At the BSE on r2SCAN level, monoclinic SrSiN2 [P2_1/c] shows a N K-edge linear dichroism of 1.56 Mb and an E_CBM − E_peak for the first N K-edge XANES peak (BSE) of 1.0 eV.
At the BSE on r2SCAN level, CsPN2 [C2/c] shows a N K-edge linear dichroism of 2.15 Mb and an E_CBM − E_peak for the first N K-edge XANES peak (BSE) of 0.4 eV.
At the BSE on r2SCAN level, monoclinic Ti(NO3)4 [P2_1/c] shows a N K-edge linear dichroism of 16.23 Mb and an E_CBM − E_peak for the first N K-edge XANES peak (BSE) of 5.4 eV.